| Formula | Symmetry | Method | Result | observed |
|---|---|---|---|---|
| Cs2PbSe2 | C2/m | PBE | theoretical density 4.99 g cm⁻³; atomisation energy per atom 2.84 eV atom⁻¹ | - |
| CoCu2O3 | Pmmn, #59 | r2SCAN+U | theoretical density 6.39 g cm⁻³ | - |
| Rh4Mn4C | P4/mmm, #123 | PBE | theoretical density 9.38 g cm⁻³; decomposition energy (negative if stable) 127 meV per atom; atomisation energy per atom 5.25 eV atom⁻¹; D(EF) 0.95 per eV per atom | - |
| Nb2O5 | Cmm2, #35 | r²SCAN | theoretical density 4.50 g cm⁻³; decomposition energy (negative if stable) 17 meV per atom; atomisation energy per atom 6.74 eV atom⁻¹ | Nb2O5 (phase not stated): density = 4.47 g/cm³, cohesive energy = 6.85 eV per atom (atomization enthalpy at 298 K, from measured heats, thermochemical cycle) |
| ThAl2SrO6 | I4/mmm, #139 | r²SCAN | theoretical density 7.23 g cm⁻³; atomisation energy per atom 6.75 eV atom⁻¹ | - |
| AuIF8 | P-1, #2 | r2SCAN+D4 | theoretical density 5.26 g cm⁻³; decomposition energy (negative if stable) 45 meV per atom | - |
| Ti2LiO3 | Immm, #71 | r²SCAN | theoretical density 4.62 g cm⁻³; atomisation energy per atom 6.06 eV atom⁻¹; D(EF) 0.074 per eV per atom | - |
| chalcopyrite MnSiP2 | - | PBE | theoretical density 3.13 g cm⁻³; decomposition energy (negative if stable) 202 meV per atom; atomisation energy per atom 4.05 eV atom⁻¹ | - |
| antifluorite Ag2Te | Fm-3m, #225 | r2SCAN+rVV10 | theoretical density 7.77 g cm⁻³; decomposition energy (negative if stable) 65 meV per atom; atomisation energy per atom 2.96 eV atom⁻¹ | density = 8 g/cm³ (β, cubic, X-ray); Ag2Te (P21/c): cohesive energy = 2.82 eV per atom (heats of formation) |
| CdLi2Cl4 | C2, #5 | r2SCAN+rVV10 | theoretical density 2.92 g cm⁻³; atomisation energy per atom 3.19 eV atom⁻¹ | - |
| NaCs2Cl3 | P63/mmc, #194 | r2SCAN+rVV10 | theoretical density 2.88 g cm⁻³; atomisation energy per atom 3.20 eV atom⁻¹ | - |
| Fe4MnTiSi2 | R-3m, #166 | PBE | theoretical density 7.09 g cm⁻³; decomposition energy (negative if stable) 5 meV per atom; atomisation energy per atom 5.25 eV atom⁻¹; D(EF) 0.64 per eV per atom | - |